As dangling bond (backed by two Ga and one In) with added OH near the interface of Al2O3 on In0.5Ga0.5As(110), 0.6 Å from interface 1 into the In<sub>0.5</sub>Ga<sub>0.5</sub>As, whose upper (110) face abuts Al<sub>2</sub>O<sub>3</sub>; HISS (remark: one site in one model; a lower structure may be missing; the passivant doesn't stay bonded at the defect; the defect moves or rebonds away from this site; its depth differs with its charge; the same calculation in HSE06 missed its lab check); E<sub>t</sub> − E<sub>v</sub> (-1/-2), In<sub>0.5</sub>Ga<sub>0.5</sub>As 0.23 eV